Calculated properties

## SiO2 on (001) silicon, Si atom (bonded to 3 O at 1.61 to 1.62 Å and 1 Si at 2.32 Å; 1.4 Å from the defect's centre; 5.1 Å into the amorphous SiO2 from the interface) at an O vacancy (charge 0; 5.3 Å into the amorphous SiO2 from the interface) in a stack
PBEsol ΔSCF on HSE06 geometries results
remark: atoms' shifts narrowly missed their lab check; one small model of the interface; the frozen core made Si's shifts 12% too large in test molecules; includes this model's interface dipole
Si 2p core-level shift relative to the mean binding energy inside defect-free Si: 3.06 eV
initial-state contribution to the Si 2p core-level shift relative to the mean line position inside the defect-free Si: 1.06 eV
Si 2p BE shift due to core-hole screening, relative to the mean line inside the Si in the absence of the defect: 2.00 eV